crystal  space group  method  shortest interatomic contact [Å]
SrIrO4  C2/c  r2SCAN  1.870